DFT results

Task: estimate the one-shot HSE06 on r2SCAN+rVV10 orbitals and geometries result for a T-phase (P42/nmc) ZrO2 (101) film with 6 layers of metal ions and vacuum on both sides (indexed on a 3.6 × 3.6 × 5.2 Å cell, with 2 H2O taken up on each face, doped with 2 N for O and 1 O vacancy per 45 Å² cell, dopants in the second cation layer) (remark: not checked against measurements; includes a lasting rearrangement of the host; sensitive to the arrangement of H; the k-mesh can miss a band edge).
Answer: ionization energy of the surface near the dopants 6.44 eV, ionisation energy of the far face 6.97 eV, depth of the conduction band minimum below the vacuum level of the face near the dopants 1.53 eV, depth of the conduction band minimum below the vacuum level of the far face 2.06 eV and computed VBM–CBM gap (counting any surface states) 4.92 eV

Task: estimate the r2SCAN+rVV10 result for a T-phase (P42/nmc) Hf0.5Zr0.5O2 (110) film with 2 layers of metal ions and vacuum on both sides (Miller indices w.r.t. a = 3.6, b = 3.6, c = 5.2 Å, alternating Hf/Zr planes, free in-plane lattice, areas normalized to the unrelaxed cut, clean) (remark: not checked against measurements; the film left that phase as it relaxed, and what it became depends on the search; the k-mesh can miss a band edge).
Answer: VBM depth below the mean vacuum level of the two faces 8.66 eV, EA (average of both surfaces) 3.35 eV and computed VBM–CBM gap (counting any surface states) 5.31 eV